First-principles data

Within r2SCAN meta-GGA, Au6Ag2Cu [#12] is found to have a Cu 3d partial density of states at the Fermi level per eV per Cu atom of 0.10, an Ag 4d partial density of states at the Fermi level per eV per Ag atom of 0.047 and an Au 5d partial density of states at the Fermi level per eV per Au atom of 0.074.

Rh5NiCr2 [#139] was studied in r2SCAN meta-GGA, where its Cr 3d partial density of states at the Fermi level per eV per Cr atom equals 1.05, its Ni 3d partial density of states at the Fermi level per eV per Ni atom equals 1.02 and its Rh 4d partial density of states at the Fermi level per eV per Rh atom equals 0.95.

AuAg [#51] was studied in r2SCAN meta-GGA, where its Ag 4d partial density of states at the Fermi level per eV per Ag atom equals 0.044 and its Au 5d partial density of states at the Fermi level per eV per Au atom equals 0.062.

Cd4Au2Ag [#166] was studied in r2SCAN meta-GGA, where its Ag 4d partial density of states at the Fermi level per eV per Ag atom equals 0.033, its Au 5d partial density of states at the Fermi level per eV per Au atom equals 0.048 and its Cd 4d partial density of states at the Fermi level per eV per Cd atom equals 0.005.

Within r2SCAN meta-GGA, Sn3Zr5Si [#193] is found to have a Zr 4d partial density of states at the Fermi level per eV per Zr atom of 0.77, a Sn 5s partial density of states at the Fermi level per eV per Sn atom of 0.009, a Sn 5p partial density of states at the Fermi level per eV per Sn atom of 0.12 and a Si 3p partial density of states at the Fermi level per eV per Si atom of 0.20.

Within r2SCAN meta-GGA, Fe4Ti3Si4 [#71] is found to have a Ti 3d partial density of states at the Fermi level per eV per Ti atom of 0.79, a Fe 3d partial density of states at the Fermi level per eV per Fe atom of 0.63 and a Si 3p partial density of states at the Fermi level per eV per Si atom of 0.13.

Within r2SCAN meta-GGA, VZrAs [#139] is found to have a Zr 4d partial density of states at the Fermi level per eV per Zr atom of 0.68, a V 3d partial density of states at the Fermi level per eV per V atom of 0.68, an As 4s partial density of states at the Fermi level per eV per As atom of 0.008 and an As 4p partial density of states at the Fermi level per eV per As atom of 0.091.

Within r2SCAN meta-GGA, Sc8P3Te3Se [R-3m] is found to have a Sc 3d partial density of states at the Fermi level per eV per Sc atom of 0.74, a P 3p partial density of states at the Fermi level per eV per P atom of 0.048, a Te 5s partial density of states at the Fermi level per eV per Te atom of 0.004, a Te 5p partial density of states at the Fermi level per eV per Te atom of 0.078 and a Se 4p partial density of states at the Fermi level per eV per Se atom of 0.034.